Computed values

| Formula | Symmetry | System | Functional | Remark | Result |
|---|---|---|---|---|---|
| orthorhombic Rb₂Pb₂Cl₃IBr₂ | Pmm2, #25 | - | DFT (PBE) | doubtful: it includes the strain energy of another functional's geometry | formation energy per atom -1.49 eV atom⁻¹ |
| orthorhombic ordered CdSe₀.₅S₀.₅ (100) surface | Pmn2₁, #31 | film thickness 8.6 Å | HSE06@PBE | - | theoretical band gap E_g 2.32 eV |